{"compound": "Cu₃Sc₂Ti", "space_group": "Cmmm", "method": "MACE-MPA-0 (machine-learned potential)", "bulk modulus [GPa]": 91}
{"compound": "H₄PtSr", "space_group": "Immm", "method": "SevenNet-0 (machine-learned potential)", "bulk modulus [GPa]": 36}
{"compound": "Ba2YPdO6", "space_group": "Fm-3m", "method": "MACE-MPA-0 (machine-learned potential)", "bulk modulus [GPa]": 112}
{"compound": "BeLi₂S₂", "space_group": "Ibam", "method": "GGA-PBEsol", "bulk modulus [GPa]": 47}